Relaxed structures from a DFT study of the gas-phase ligand exchange Co(CH2CHCH2)(CO)3 + AlI3 → CoI(CO)3 + Al(CH2CHCH2)I2

They can include metastable forms and fragments. Learned potentials proposed many of the starting structures.

The reactants' complex (1 Al, 6 C, 1 Co, 5 H, 3 I and 3 O atoms, singlet), relaxed in ωB97X-D3(BJ):
19
pbc="F F F"
Co 0.165 0.105 0.613
C -0.565 1.736 -0.45
H -1.012 2.411 0.285
H 0.086 2.205 -1.193
C -1.219 0.534 -0.798
H -1.072 0.088 -1.786
C -1.856 -0.194 0.23
H -2.199 -1.209 0.009
H -2.403 0.332 1.017
C 0.308 -1.582 1.231
O 0.304 -2.596 1.738
C -0.17 0.908 2.258
O -0.361 1.392 3.264
C 1.848 0.72 0.421
O 2.861 1.23 0.389
Al 1.11 -1.228 -1.379
I 3.196 -2.355 -0.622
I -0.616 -2.901 -2.03
I 1.595 0.407 -3.194

An intermediate (1 Al, 6 C, 1 Co, 5 H, 3 I and 3 O atoms, singlet), relaxed in ωB97X-D3(BJ):
19
pbc="F F F"
Co 0.912 -0.448 0.888
C -0.072 1.498 1.002
H -0.857 1.426 1.762
H 0.753 2.176 1.232
C -0.335 1.143 -0.307
H 0.362 1.519 -1.07
C -1.555 0.501 -0.863
H -2.253 0.167 -0.078
H -2.079 1.243 -1.493
C 1.991 -0.649 2.319
O 2.676 -0.757 3.221
C -0.523 -1.108 1.786
O -1.419 -1.517 2.346
C 2.29 0.094 -0.177
O 3.148 0.414 -0.843
Al -1.077 -0.928 -2.147
I -2.914 -2.383 -2.936
I 0.549 -2.421 -0.728
I 0.401 0.03 -3.914

An intermediate (1 Al, 6 C, 1 Co, 5 H, 3 I and 3 O atoms, singlet), relaxed in ωB97X-V:
19
pbc="F F F"
Co 0.902 -0.402 0.875
C -0.03 1.495 1.01
H -0.828 1.457 1.761
H 0.778 2.203 1.221
C -0.277 1.086 -0.295
H 0.408 1.47 -1.066
C -1.526 0.481 -0.855
H -2.223 0.149 -0.066
H -2.045 1.262 -1.446
C 1.944 -0.674 2.337
O 2.598 -0.805 3.257
C -0.56 -1.09 1.721
O -1.46 -1.519 2.258
C 2.321 0.168 -0.124
O 3.199 0.509 -0.751
Al -1.117 -0.941 -2.177
I -2.993 -2.447 -2.834
I 0.645 -2.416 -0.773
I 0.262 0.014 -4.054
